1L-indium oxychloride/1L-MoSi₂N₄ was studied in r²SCAN+rVV10, where its interlayer binding energy per unit area equals 13.2 meV/Å², its d_interlayer equals 3.27 Å and its interface dipole equals 0.0190 eV.

cubic boron nitride (110)/cubic lanthanum aluminate (100), lattice match 2 was studied in r²SCAN+rVV10, where its work of separation per unit area equals 1.90 J/m^2, its shortest film–substrate distance equals 1.60 Å and its interface dipole equals 2.23 eV.